Relaxed structures from a DFT study of a Si vacancy near the interface of nitrided SiO2 on the polar faces of 4H-SiC

They can include metastable forms and reference structures, such as a clean host or a free molecule. Learned potentials proposed many of the starting structures, and made any amorphous part.

A periodic cell (C83H3N13O62Si121), relaxed in r2SCAN:
282
Lattice="11.0972 0 0 -0.4268 11.089 0 -0.4669 -0.38 26.8402" pbc="T T T"
C 7.983 0.707 0.538
C 2.022 2.065 0.711
C 3.283 7.292 0.69
C 0.204 7.954 0.68
C 10.125 2.945 0.792
C 6.338 6.521 0.753
N 5.001 1.384 0.918
C 1.212 5.065 0.86
N 8.37 8.792 0.882
N 5.402 9.571 0.861
N 2.446 10.256 0.936
N 10.539 10.977 0.892
N 7.09 3.614 0.967
N 4.189 4.292 0.969
N 9.246 5.831 1.003
Si 7.099 10.013 1.249
Si 9.724 1.141 1.302
Si 6.677 1.908 1.345
Si 5.024 7.859 1.276
Si 1.991 8.556 1.324
Si 10.041 9.295 1.289
Si 1.573 0.33 1.354
Si 3.754 2.595 1.357
Si 0.76 3.339 1.419
Si 8.772 4.143 1.426
Si 5.838 4.783 1.433
Si 2.941 5.521 1.424
Si 8.045 7.082 1.401
Si 4.136 10.764 1.355
Si -0.162 6.257 1.461
C 1.574 0.385 3.242
C 9.677 1.141 3.206
C 6.704 1.863 3.238
C 4.99 7.78 3.195
C 1.989 8.503 3.222
C 10.12 9.245 3.202
C 7.124 10.035 3.181
C 4.139 10.739 3.242
C 3.709 2.599 3.253
C 0.741 3.343 3.285
C 8.825 4.096 3.294
C 5.851 4.835 3.3
C 2.879 5.571 3.292
C -0.123 6.296 3.312
C 7.975 7.064 3.276
Si 8.832 10.493 3.839
Si 6.272 0.147 3.874
Si 3.286 0.877 3.88
Si 0.293 1.613 3.871
Si 8.4 2.361 3.883
Si 5.422 3.097 3.896
Si 2.45 3.836 3.907
Si 10.542 4.57 3.916
Si 7.551 5.337 3.92
Si 4.579 6.07 3.903
Si 1.588 6.794 3.904
Si 9.685 7.545 3.901
Si 6.695 8.305 3.857
Si 3.706 9.013 3.858
Si 0.717 9.743 3.861
C 8.83 10.487 5.747
C 6.271 0.145 5.778
C 3.289 0.882 5.771
C 0.292 1.618 5.758
C 8.404 2.361 5.777
C 5.427 3.102 5.787
C 2.444 3.843 5.792
C 10.542 4.58 5.795
C 7.55 5.335 5.803
C 4.576 6.072 5.792
C 1.584 6.799 5.796
C 9.683 7.545 5.788
C 6.69 8.291 5.768
C 3.707 9.012 5.769
C 0.722 9.741 5.756
Si 1.577 0.378 6.358
Si 9.684 1.12 6.378
Si 6.7 1.867 6.414
Si 3.722 2.606 6.404
Si 0.729 3.344 6.392
Si 8.826 4.094 6.4
Si 5.844 4.832 6.424
Si 2.873 5.572 6.414
Si -0.132 6.314 6.407
Si 7.974 7.061 6.419
Si 4.99 7.793 6.417
Si 2.003 8.523 6.414
Si 10.114 9.266 6.399
Si 7.123 10.006 6.404
Si 4.135 10.738 6.405
C 1.579 0.376 8.221
C 9.684 1.118 8.257
C 6.7 1.869 8.307
C 3.723 2.607 8.29
C 0.727 3.348 8.273
C 8.819 4.102 8.273
C 5.837 4.829 8.317
C 2.875 5.573 8.296
C -0.135 6.32 8.286
C 7.978 7.061 8.317
C 4.989 7.789 8.311
C 2.001 8.527 8.318
C 10.119 9.272 8.297
C 7.122 10.003 8.303
C 4.13 10.738 8.309
Si 2.015 2.076 8.845
Si -0.106 -0.086 8.889
Si 7.987 0.637 8.93
Si 4.99 1.372 8.945
Si 10.084 2.852 8.852
Si 7.124 3.601 8.935
Si 1.161 5.103 8.884
Si 9.264 5.818 8.93
Si 6.268 6.557 8.95
Si 8.418 8.793 8.947
Si 2.407 10.264 8.931
Si 4.13 4.326 8.958
Si 3.283 7.296 8.96
Si 0.29 8.034 8.951
Si 5.41 9.507 8.952
C 1.966 1.874 10.731
C 10.072 2.856 10.699
C 1.167 5.082 10.742
C 0.094 -0.012 10.816
C 8.024 0.637 10.826
C 4.993 1.369 10.844
C 7.131 3.601 10.829
C 9.273 5.815 10.83
C 6.276 6.552 10.848
C 4.104 4.291 10.876
C 3.264 7.314 10.869
C 0.283 8.022 10.863
C 8.455 8.831 10.85
C 5.376 9.509 10.857
C 2.254 10.404 10.895
C 1.557 0.434 11.075
Si 0.72 3.291 11.134
Si 9.765 1.165 11.424
Si 6.709 1.874 11.445
Si 8.857 4.08 11.432
Si 8.011 7.076 11.445
Si 3.641 2.516 11.498
Si 5.846 4.808 11.486
Si 2.832 5.547 11.496
Si -0.116 6.276 11.487
Si 4.984 7.762 11.501
Si 1.952 8.559 11.51
Si 10.208 9.351 11.501
Si 7.12 10.02 11.466
Si 4.074 10.763 11.489
C 0.732 3.343 12.857
C 9.72 1.196 13.309
C 6.673 1.874 13.312
C 8.899 4.065 13.348
C 8.041 7.086 13.309
C 3.586 2.471 13.423
C 5.89 4.797 13.397
C 2.836 5.479 13.43
C -0.114 6.273 13.434
C 5.006 7.697 13.421
C 2.011 8.458 13.392
C 10.245 9.414 13.433
C 7.137 10.016 13.352
C 4.127 10.674 13.379
Si 0.332 1.893 13.901
Si 8.399 2.375 13.915
Si 2.201 3.712 13.895
Si -0.378 4.406 13.886
Si 7.666 5.342 13.922
Si 3.724 8.933 13.948
Si 6.254 0.153 13.957
Si 5.373 3.071 13.996
Si 9.742 7.637 13.967
Si 6.729 8.269 13.978
Si 8.849 10.582 13.954
Si 4.561 5.942 14.057
Si 1.582 6.709 14.095
Si 3.184 0.66 14.161
Si 0.945 9.816 14.219
C 0.709 3.394 15.187
O 7.949 5.473 15.536
H 6.736 8.264 15.46
O 8.388 2.208 15.556
O 3.532 8.862 15.577
O 8.584 10.771 15.586
N 6.314 0.406 15.701
O 3.637 0.904 15.743
O 4.553 5.668 15.7
N 9.55 7.788 15.682
N 5.351 3.081 15.756
N 1.638 6.745 15.883
N 0.819 9.383 15.931
Si 7.937 0.769 16.195
Si 5.067 1.444 16.326
H 0.683 3.345 16.274
Si 8.985 6.338 16.432
Si 2.197 8.356 16.351
Si 5.008 4.482 16.735
O 10.334 5.438 16.727
Si -0.574 8.752 16.747
Si 0.608 6.215 17.199
O 6.127 5.159 17.709
O 8.201 6.804 17.739
O 7.935 0.881 17.776
O 3.914 3.922 17.84
O 0.046 7.644 17.772
O 9.781 9.672 17.849
O 4.968 1.531 17.948
O 2.681 8.286 17.87
Si 6.865 6.348 18.516
O 1.159 5.607 18.624
O 5.926 7.66 18.698
Si 4.012 2.583 18.764
O 0.276 0.65 18.851
O 2.543 1.941 18.947
Si 10.012 10.462 19.235
Si 7.622 0.382 19.272
O 6.03 10.334 19.309
O 2.046 10.36 19.295
Si 2.488 8.806 19.375
Si 1.741 0.697 19.547
Si 5.539 8.835 19.748
O 8.998 -0.255 19.793
O 7.44 5.808 19.921
Si 0.686 6.345 20.033
O 3.954 8.797 20.05
O 7.404 1.723 20.144
O 10.143 6.204 20.122
O 1.446 7.8 20.117
O 4.609 2.825 20.236
O -0.38 9.793 20.573
Si 8.801 5.512 20.746
O 8.921 3.884 20.856
O 6.263 8.447 21.133
O 1.482 0.81 21.159
Si 7.914 2.703 21.341
O 1.188 5.616 21.398
Si 5.123 2.619 21.749
Si 0.226 10.658 21.83
O 6.546 3.381 21.909
O 5.428 1.071 22.148
O 8.563 6.124 22.214
O 7.618 10.421 22.168
O 8.65 1.838 22.501
Si 6.622 9.203 22.499
O 10.546 0.073 22.762
O 3.985 3.121 22.766
O 1.255 9.88 22.812
Si 8.987 0.334 23.002
Si 1.291 5.771 22.999
O 5.316 9.804 23.232
O 2.345 6.915 23.438
Si 5.279 0.228 23.523
Si 7.725 6.601 23.488
O 7.339 8.156 23.454
O 1.827 4.369 23.571
O 6.39 5.7 23.662
O -0.102 6.128 23.727
O 3.72 0.209 23.868
Si 3.185 3.66 24.05
Si 2.034 10.347 24.163
O 8.641 0.017 24.571
O 4.586 7.316 24.69
O 6.145 0.857 24.763
O 4.199 4.678 24.793
Si 5.295 5.862 24.828
O 8.63 6.524 24.805
Si 2.988 7.516 24.785
O 2.568 9.049 24.941
O 1.504 0.128 25.125
O 2.653 2.524 25.073
Si 10.123 6.051 25.088
O -0.056 2.157 25.203
O 8.265 2.371 25.342
Si 7.604 0.865 25.503
O 9.984 4.468 25.457
Si 1.42 1.65 25.677
Si 9.731 2.912 25.814
O 2.525 6.692 26.114
O -0.293 7.149 26.11
O 6.133 5.87 26.204
H 0.792 4.694 26.61

A periodic cell (C83H3N13O62Si121), relaxed in r2SCAN:
282
Lattice="11.0972 0 0 -0.4268 11.089 0 -0.4669 -0.38 26.8402" pbc="T T T"
C 7.977 0.725 0.553
C 2.019 2.083 0.718
C 3.277 7.313 0.703
C 0.199 7.975 0.69
C 10.12 2.963 0.799
C 6.331 6.539 0.762
N 4.996 1.402 0.934
C 1.205 5.085 0.868
N 8.366 8.814 0.898
N 5.395 9.593 0.878
N 10.536 10.998 0.907
N 7.082 3.631 0.975
N 4.181 4.309 0.981
N 9.24 5.85 1.009
N 2.441 10.277 0.952
Si 9.72 1.161 1.316
Si 5.017 7.879 1.288
Si 1.984 8.579 1.341
Si 10.039 9.317 1.304
Si 7.094 10.034 1.266
Si 1.569 0.351 1.372
Si 6.67 1.927 1.361
Si 3.748 2.613 1.371
Si 0.754 3.357 1.428
Si 8.764 4.16 1.43
Si 5.83 4.8 1.444
Si 2.933 5.541 1.434
Si 8.04 7.102 1.409
Si 4.129 10.785 1.375
Si -0.168 6.279 1.467
C 9.673 1.16 3.221
C 4.983 7.802 3.205
C 1.981 8.531 3.242
C 10.119 9.272 3.221
C 7.118 10.057 3.197
C 1.57 0.409 3.262
C 6.697 1.883 3.257
C 3.701 2.618 3.269
C 0.734 3.363 3.295
C 8.816 4.113 3.296
C 5.843 4.852 3.31
C 2.871 5.594 3.3
C -0.129 6.323 3.316
C 7.97 7.085 3.283
C 4.129 10.763 3.265
Si 6.263 0.166 3.894
Si 3.275 0.9 3.911
Si 0.289 1.632 3.891
Si 8.397 2.378 3.897
Si 5.41 3.114 3.916
Si 2.444 3.858 3.916
Si 10.53 4.597 3.91
Si 7.545 5.356 3.922
Si 4.573 6.091 3.909
Si 1.581 6.82 3.914
Si 9.68 7.573 3.91
Si 6.689 8.325 3.866
Si 3.699 9.035 3.877
Si 0.713 9.776 3.895
Si 8.827 10.515 3.856
C 6.259 0.161 5.799
C 3.277 0.908 5.814
C 0.289 1.641 5.782
C 8.402 2.373 5.794
C 5.41 3.117 5.814
C 2.435 3.869 5.797
C 10.523 4.615 5.775
C 7.543 5.354 5.801
C 4.572 6.093 5.794
C 1.578 6.831 5.806
C 9.679 7.579 5.797
C 6.685 8.309 5.774
C 3.701 9.034 5.787
C 0.721 9.787 5.806
C 8.826 10.507 5.764
Si 1.573 0.431 6.444
Si 9.687 1.13 6.407
Si 6.694 1.881 6.427
Si 3.695 2.632 6.45
Si 0.708 3.385 6.37
Si 8.819 4.114 6.396
Si 5.84 4.852 6.424
Si 2.868 5.598 6.412
Si -0.142 6.342 6.4
Si 7.971 7.079 6.417
Si 4.987 7.811 6.421
Si 1.999 8.555 6.443
Si 10.111 9.298 6.432
Si 7.118 10.022 6.414
Si 4.122 10.755 6.438
C 0.673 3.426 8.209
C 9.7 1.113 8.294
C 6.694 1.876 8.316
C 8.805 4.115 8.265
C 5.841 4.846 8.311
C 2.876 5.6 8.287
C -0.147 6.354 8.273
C 7.98 7.071 8.31
C 4.99 7.801 8.313
C 1.998 8.564 8.349
C 10.124 9.303 8.335
C 7.12 10.011 8.309
C 4.113 10.749 8.347
C 1.583 0.462 8.354
C 3.685 2.64 8.357
Si 10.069 2.867 8.835
Si 7.993 0.64 8.939
Si 7.12 3.608 8.929
Si 1.149 5.148 8.851
Si 9.264 5.824 8.919
Si 6.274 6.568 8.945
Si 8.415 8.795 8.947
Si -0.071 -0.076 9.004
Si 4.979 1.387 8.958
Si 1.919 2.235 8.983
Si 4.141 4.361 8.957
Si 3.285 7.313 8.958
Si 0.287 8.048 8.959
Si 5.41 9.515 8.955
Si 2.387 10.301 9.023
C 10.11 2.819 10.679
C 1.192 5.1 10.706
C 8.056 0.609 10.833
C 5.03 1.343 10.842
C 7.155 3.584 10.821
C 9.288 5.787 10.818
C 6.298 6.546 10.841
C 8.434 8.781 10.84
Si 0.831 3.261 10.935
C 4.177 4.341 10.859
C 3.295 7.276 10.862
C 0.29 7.994 10.866
C 5.395 9.487 10.853
C 0.106 -0.109 10.961
C 2.292 10.297 10.98
Si 9.803 1.122 11.441
Si 6.75 1.852 11.444
Si 8.894 4.039 11.404
Si 8.017 7.036 11.434
Si 3.803 2.601 11.499
Si 5.897 4.814 11.481
Si 2.86 5.533 11.474
Si -0.097 6.243 11.463
Si 5.001 7.743 11.496
Si 1.984 8.473 11.51
Si 10.153 9.258 11.504
Si 7.129 9.99 11.46
Si 4.107 10.726 11.485
C 1.535 -0.036 11.687
C 0.892 3.178 12.688
C 1.627 0.271 13.291
C 9.771 1.121 13.327
C 6.735 1.842 13.31
C 8.959 3.994 13.313
C 8.031 7.012 13.299
C 7.137 9.97 13.346
C 3.762 2.558 13.381
C 5.951 4.789 13.396
C 2.863 5.45 13.409
C -0.081 6.176 13.412
C 4.999 7.682 13.419
C 1.997 8.413 13.387
C 10.132 9.248 13.403
C 4.173 10.663 13.358
Si 0.438 1.734 13.746
Si -0.288 4.276 13.748
Si 2.279 3.66 13.81
Si 6.286 0.121 13.947
Si 3.355 0.822 13.944
Si 8.461 2.313 13.915
Si 7.718 5.278 13.912
Si 3.712 8.933 13.938
Si 5.48 3.082 13.999
Si 4.589 5.917 14.05
Si 9.71 7.511 13.956
Si 6.732 8.22 13.975
Si 8.833 10.507 13.952
Si 1.603 6.662 14.083
Si 0.742 9.66 14.06
C 0.792 3.203 15.034
O 8.006 5.377 15.528
H 6.749 8.211 15.456
O 3.616 0.92 15.587
O 8.418 2.162 15.557
O 3.516 8.902 15.562
O 8.562 10.711 15.583
N 6.306 0.379 15.69
O 4.574 5.639 15.691
N 9.548 7.702 15.669
N 5.394 3.059 15.76
N 0.76 9.384 15.819
N 1.663 6.745 15.866
H 0.726 3.195 16.119
Si 7.931 0.734 16.191
Si 5.035 1.416 16.275
Si 2.158 8.394 16.293
Si 9.036 6.242 16.43
Si 5.029 4.456 16.733
O 10.411 5.372 16.706
Si -0.598 8.72 16.699
Si 0.648 6.205 17.188
O 6.135 5.142 17.715
O 8.261 6.7 17.744
O 0.056 7.632 17.727
O 7.925 0.858 17.77
O 3.923 3.898 17.824
O 2.605 8.393 17.824
O 9.772 9.629 17.827
O 4.866 1.462 17.892
Si 6.899 6.319 18.515
O 1.189 5.621 18.625
Si 3.985 2.553 18.742
O 5.998 7.662 18.672
O 0.286 0.599 18.809
O 2.497 1.968 18.96
Si 10.014 10.422 19.212
Si 7.63 0.364 19.272
O 6.03 10.326 19.311
Si 2.484 8.829 19.36
O 2.092 10.398 19.382
Si 1.719 0.708 19.563
Si 5.556 8.815 19.726
O 8.578 10.803 19.777
O 7.444 5.799 19.938
Si 0.696 6.355 20.03
O 3.967 8.739 19.983
O 7.427 1.71 20.139
O 10.153 6.197 20.117
O 1.444 7.817 20.095
O 4.621 2.768 20.205
O -0.378 9.776 20.563
Si 8.813 5.508 20.754
O 8.931 3.879 20.865
O 6.244 8.438 21.132
O 1.403 0.843 21.16
Si 7.918 2.698 21.338
O 1.197 5.642 21.402
Si 5.12 2.606 21.731
Si 0.199 10.654 21.827
O 6.54 3.377 21.883
O 5.433 1.067 22.153
O 8.576 6.128 22.22
O 7.583 10.43 22.159
O 8.645 1.835 22.506
Si 6.601 9.201 22.494
O 3.98 3.124 22.74
O 10.514 0.031 22.768
O 1.253 9.9 22.804
Si 8.962 0.325 23.005
Si 1.293 5.784 23.005
O 5.299 9.8 23.238
O 2.345 6.927 23.447
O 7.336 8.162 23.445
Si 5.274 0.229 23.529
Si 7.73 6.609 23.489
O 1.832 4.377 23.562
O 6.397 5.706 23.669
O -0.098 6.135 23.738
O 3.713 0.224 23.864
Si 3.188 3.662 24.035
Si 2.027 10.362 24.16
O 8.617 0.013 24.575
O 4.585 7.322 24.693
O 6.135 0.86 24.772
O 4.205 4.679 24.778
Si 5.295 5.867 24.831
O 8.633 6.545 24.808
Si 2.988 7.531 24.793
O 2.567 9.066 24.938
O 1.499 0.141 25.125
O 2.653 2.533 25.065
Si 10.123 6.065 25.098
O -0.058 2.172 25.209
O 8.264 2.373 25.346
Si 7.594 0.872 25.513
O 9.974 4.482 25.463
Si 1.42 1.664 25.68
Si 9.727 2.923 25.82
O 2.524 6.714 26.126
O -0.296 7.167 26.119
O 6.123 5.878 26.213
H 0.787 4.71 26.618

A periodic cell (C83H3N13O62Si121, charge -4), relaxed in r2SCAN:
282
Lattice="11.0972 0 0 -0.4268 11.089 0 -0.4669 -0.38 26.8402" pbc="T T T"
C 7.991 0.702 0.535
C 2.03 2.06 0.709
C 3.292 7.289 0.697
C 0.214 7.95 0.686
C 10.133 2.941 0.792
C 6.341 6.521 0.758
N 5.008 1.378 0.908
C 1.218 5.06 0.854
N 8.379 8.786 0.876
N 5.41 9.563 0.856
N 2.454 10.249 0.927
N 10.547 10.971 0.883
N 7.096 3.612 0.954
N 4.197 4.287 0.958
N 9.254 5.828 0.989
Si 9.734 1.133 1.319
Si 5.03 7.855 1.302
Si 2 8.552 1.343
Si 10.049 9.29 1.308
Si 7.107 10.003 1.268
Si 1.58 0.322 1.371
Si 6.682 1.905 1.356
Si 3.764 2.59 1.373
Si 0.767 3.336 1.433
Si 8.777 4.14 1.438
Si 5.844 4.779 1.443
Si 2.947 5.515 1.435
Si 8.052 7.078 1.415
Si 4.143 10.758 1.373
Si -0.155 6.253 1.473
C 1.582 0.379 3.238
C 9.686 1.135 3.203
C 6.714 1.857 3.228
C 3.717 2.593 3.248
C 4.997 7.774 3.2
C 1.997 8.497 3.223
C 10.129 9.24 3.201
C 7.133 10.03 3.178
C 4.147 10.733 3.241
C 0.749 3.336 3.282
C 8.832 4.092 3.287
C 5.858 4.832 3.293
C 2.887 5.565 3.287
C -0.115 6.29 3.306
C 7.982 7.059 3.273
Si 6.282 0.142 3.891
Si 3.291 0.869 3.903
Si 0.305 1.605 3.896
Si 8.409 2.356 3.898
Si 5.433 3.092 3.907
Si 2.458 3.83 3.925
Si 10.548 4.565 3.93
Si 7.558 5.331 3.936
Si 4.585 6.064 3.924
Si 1.595 6.786 3.922
Si 9.694 7.539 3.918
Si 6.703 8.299 3.88
Si 3.713 9.008 3.884
Si 0.726 9.739 3.887
Si 8.841 10.488 3.861
C 8.841 10.481 5.746
C 6.284 0.139 5.772
C 3.296 0.872 5.77
C 0.305 1.606 5.76
C 8.413 2.355 5.769
C 5.442 3.096 5.772
C 2.452 3.833 5.786
C 10.547 4.574 5.786
C 7.557 5.328 5.799
C 4.581 6.065 5.795
C 1.591 6.786 5.791
C 9.69 7.535 5.782
C 6.697 8.286 5.771
C 3.714 9.005 5.769
C 0.731 9.735 5.758
Si 1.588 0.369 6.431
Si 9.697 1.116 6.409
Si 6.712 1.861 6.435
Si 3.738 2.595 6.419
Si 0.733 3.334 6.417
Si 8.836 4.085 6.422
Si 5.852 4.823 6.444
Si 2.875 5.558 6.443
Si -0.125 6.303 6.431
Si 7.983 7.054 6.439
Si 4.994 7.789 6.445
Si 2.006 8.513 6.444
Si 10.126 9.258 6.429
Si 7.136 10.004 6.433
Si 4.145 10.735 6.435
C 1.592 0.366 8.266
C 9.693 1.116 8.251
C 6.712 1.864 8.305
C 3.753 2.597 8.253
C 0.724 3.342 8.254
C 8.825 4.094 8.276
C 5.844 4.823 8.314
C 2.878 5.556 8.304
C -0.131 6.307 8.288
C 7.982 7.052 8.312
C 4.991 7.784 8.319
C 2.003 8.506 8.302
C 10.129 9.256 8.282
C 7.136 9.998 8.308
C 4.149 10.733 8.295
Si 2.04 2.089 8.912
Si 10.105 2.835 8.873
Si 7.131 3.592 8.949
Si 1.161 5.078 8.919
Si 9.27 5.809 8.944
Si -0.109 -0.1 8.988
Si 8.006 0.637 8.961
Si 4.988 1.362 8.954
Si 4.132 4.3 8.981
Si 6.272 6.55 8.962
Si 3.276 7.287 8.99
Si 0.299 8.035 8.963
Si 8.435 8.786 8.97
Si 5.416 9.511 8.983
Si 2.433 10.236 9.021
C 2.094 2.259 10.643
C 10.089 2.845 10.71
C 10.825 -0.137 10.752
C 7.967 0.659 10.843
C 4.981 1.363 10.839
C 7.14 3.599 10.834
C 1.144 5.126 10.768
C 9.269 5.804 10.835
C 6.279 6.545 10.846
C 2.558 10.099 10.792
C 4.174 4.315 10.878
C 3.281 7.234 10.883
C 0.286 8.03 10.857
C 8.427 8.753 10.853
C 5.454 9.493 10.872
Si 0.768 3.299 11.149
Si 9.759 1.118 11.413
Si 6.677 1.866 11.441
Si 8.878 4.057 11.43
Si 7.991 7.05 11.441
Si 3.641 2.559 11.457
Si 5.864 4.824 11.476
Si 2.848 5.517 11.484
Si -0.115 6.304 11.478
Si 4.981 7.762 11.488
Si 1.998 8.55 11.478
Si 10.16 9.344 11.461
Si 7.149 10.005 11.456
Si 4.084 10.716 11.465
C 0.736 3.308 12.881
C 9.737 1.174 13.328
C 6.684 1.885 13.322
C 8.003 7.053 13.317
C 3.677 2.598 13.41
C 8.903 4.055 13.354
C 5.904 4.83 13.396
C 2.828 5.5 13.429
C -0.131 6.259 13.435
C 4.973 7.727 13.421
C 1.964 8.495 13.403
C 10.131 9.313 13.408
C 7.13 10.015 13.357
C 4.124 10.717 13.397
Si 6.254 0.154 13.943
Si 0.398 1.801 13.925
Si 8.429 2.352 13.903
Si 2.203 3.731 13.897
Si -0.359 4.379 13.886
Si 7.659 5.322 13.915
Si 9.691 7.592 13.947
Si 3.676 8.989 13.939
Si 8.844 10.561 13.932
C 1.561 0.438 13.971
Si 5.408 3.119 13.972
Si 4.55 5.968 14.034
Si 6.704 8.271 13.964
Si 3.278 0.876 14.1
Si 1.566 6.73 14.057
Si 0.729 9.803 14.121
C 0.72 3.385 15.202
H 6.719 8.255 15.451
O 8.426 2.203 15.565
O 7.921 5.429 15.555
O 3.506 8.876 15.585
O 8.617 10.73 15.598
N 6.371 0.405 15.713
O 3.745 0.989 15.726
O 4.569 5.693 15.703
N 9.519 7.727 15.692
N 5.443 3.121 15.763
N 1.627 6.72 15.879
N 0.748 9.326 15.903
Si 7.992 0.755 16.165
Si 5.159 1.482 16.306
H 0.709 3.396 16.294
Si 2.142 8.36 16.288
Si 8.978 6.282 16.422
Si 5.02 4.493 16.703
Si -0.598 8.694 16.73
O 10.317 5.387 16.77
Si 0.602 6.184 17.166
O 7.999 0.871 17.768
O 3.915 3.924 17.82
O 6.097 5.157 17.757
O 8.225 6.742 17.767
O 0.017 7.592 17.792
O 2.629 8.302 17.835
O 9.754 9.602 17.88
O 5.039 1.556 17.954
Si 6.871 6.337 18.512
O 1.16 5.587 18.623
Si 4.035 2.583 18.718
O 5.962 7.674 18.693
O 0.287 0.617 18.825
O 2.569 1.927 18.933
Si 7.651 0.387 19.242
Si 10.011 10.436 19.213
Si 2.485 8.798 19.331
O 6.055 10.34 19.319
O 2.066 10.361 19.34
Si 1.749 0.695 19.518
Si 5.546 8.842 19.724
O 9.02 -0.233 19.817
O 7.416 5.821 19.953
Si 0.679 6.356 19.991
O 3.96 8.785 20.007
O 7.408 1.722 20.133
O 10.134 6.214 20.132
O 1.457 7.801 20.118
O 4.597 2.829 20.224
O -0.379 9.788 20.575
Si 8.794 5.521 20.738
O 8.917 3.889 20.856
O 1.458 0.837 21.134
O 6.239 8.453 21.134
Si 7.912 2.7 21.324
O 1.169 5.631 21.382
Si 5.118 2.614 21.723
Si 0.225 10.674 21.807
O 6.543 3.373 21.901
O 5.431 1.069 22.137
O 8.569 6.117 22.222
O 7.621 10.411 22.172
O 8.647 1.835 22.489
Si 6.615 9.201 22.493
O 10.548 0.075 22.756
O 3.99 3.111 22.758
O 1.266 9.909 22.794
Si 8.988 0.333 22.997
Si 1.277 5.778 22.977
O 5.32 9.811 23.238
O 2.323 6.924 23.431
O 7.329 8.148 23.447
Si 5.291 0.24 23.521
O 1.833 4.375 23.537
Si 7.728 6.595 23.49
O 6.396 5.69 23.663
O -0.109 6.118 23.726
O 3.731 0.224 23.864
Si 3.181 3.66 24.034
Si 2.041 10.363 24.15
O 8.643 0.015 24.565
O 4.58 7.314 24.629
O 6.161 0.867 24.752
O 4.196 4.681 24.769
Si 5.29 5.866 24.822
O 8.635 6.529 24.804
Si 2.986 7.52 24.774
O 2.579 9.059 24.91
O 1.509 0.138 25.108
O 2.643 2.53 25.053
Si 10.126 6.046 25.1
O -0.051 2.158 25.198
O 8.278 2.364 25.332
O 9.98 4.46 25.439
Si 7.614 0.86 25.519
Si 1.423 1.652 25.691
Si 9.738 2.906 25.828
O 2.548 6.704 26.107
O -0.284 7.149 26.104
O 6.116 5.895 26.194
H 0.802 4.687 26.604
